DFT results

| formula | symmetry | case | method | result |
|---|---|---|---|---|
| SrMgSi | P4/nmm | - | LDA | theoretical density 3.19 g/cc; D(E<sub>F</sub>) 0.08 per eV per atom |
| IrSbAs | P2<sub>1</sub>/c | - | r²SCAN, of the electrons alone, at long wavelengths | refractive index 4.360; n<sub>max</sub> − n<sub>min</sub> 0.357 |
| ScAlB<sub>4</sub> | Immm | - | r²SCAN | theoretical density 3.42 g/cc; energy relative to competing phases 66 meV/atom; atomization energy per atom 5.87 eV per atom; D(E<sub>F</sub>) 0.21 per eV per atom |
| wolframite-type InNbO<sub>4</sub> | - | - | Boltzmann equation in r²SCAN | orientationally averaged κ<sub>lat</sub> at 300 K from r2SCAN 9.8 W/m·K |
| NaLi<sub>3</sub>FeH<sub>6</sub> | R-3m | - | r²SCAN | theoretical density 1.72 g/cc; energy relative to competing phases -1 meV/atom; atomization energy per atom 2.59 eV per atom |
| Na<sub>2</sub>ThSb<sub>2</sub> | P-3m1 | temperature: 600, carriers: holes, doping: 19 | r²SCAN | bandgap calculated with spin–orbit coupling (SOC) 1.01 eV |
| Y3Si3F2 | Cmcm | - | r²SCAN+rVV10 | majority-minus-minority spin polarisation of the current 0.0 %; rms Fermi velocity 3.62 10⁵ m/s; smallest unscreened plasma frequency for any polarisation direction 0.46 eV; ρ<sub>0λ</sub> 29.8 10⁻¹⁶ Ω m²; best-axis ρλ product 14.0 10⁻¹⁶ Ω m²; resistivity times electron mean free path along the axis where the product is largest 785.0 10⁻¹⁶ Ω m² |
| LiTiCuZn | F-43m | - | r²SCAN | theoretical density 5.55 g/cc; energy relative to competing phases 129 meV/atom; atomization energy per atom 2.95 eV per atom; D(E<sub>F</sub>) 0.45 per eV per atom |
| α-PdBi2 | C2/m | - | r²SCAN+rVV10, for the best-conducting or the mean polarisation | lowest plasmon energy (best-conducting or mean polarization) 12.73 eV |
| CsBa<sub>2</sub>LuS<sub>4</sub> | Cmmm | - | PBEsol, harmonic | PBEsol frequency of the lowest zone-center optical mode (imaginary given as negative) 49 cm-1; highest Γ-point phonon frequency without LO-TO splitting (PBEsol) 255 cm-1; lowest cell-doubling zone-boundary phonon frequency from PBEsol (imaginary frequencies given as negative) 37 cm-1; largest imaginary phonon frequency from PBEsol (shown as negative, 0 if none) 0 cm-1; maximum phonon frequency (PBEsol) 266 cm-1; average phonon wavenumber in GGA-PBEsol 139 cm-1 |
| Cs2B12Br12 | R-3 | - | r²SCAN+rVV10 | theoretical density 3.48 g/cc; energy relative to competing phases -139 meV/atom; atomization energy per atom 4.42 eV per atom |
| Pt<sub>3</sub>CdIn<sub>5</sub> | P3m1 | - | r²SCAN | theoretical density 10.74 g/cc; energy relative to competing phases 5 meV/atom; atomization energy per atom 3.91 eV per atom; D(E<sub>F</sub>) 0.38 per eV per atom |
| TaPtZn | Cmcm | - | a learned potential, which relaxed it where DFT didn't | MLFF-relaxed volume 15.89 Å³/atom; ML-potential formation energy at its own relaxed geometry -0.390 eV per atom; MLIP hull distance at the MLIP-optimized geometry 129 meV/atom |
| Cd(OH)Br | C2/m | - | r²SCAN | ε<sub>∞</sub> (r2SCAN) 3.61 |
| CaCdSn<sub>2</sub> | P4/mmm | wavelength: 532, thickness: 10 | PBEsol | metric chroma (C*) 3; flat-surface absorptance averaged over the solar spectrum 21 %; daylight transmittance at a film thickness of 10 nm 26 %; width of the photon-energy range with indefinite permittivity 0.00 eV; reflectivity difference ΔR between polarisations at λ = 532 nm 15 points |
| cubic ZrO<sub>2</sub> | Fm-3m | - | r²SCAN+rVV10 | net magnetization 0.0 Bohr magnetons per atom |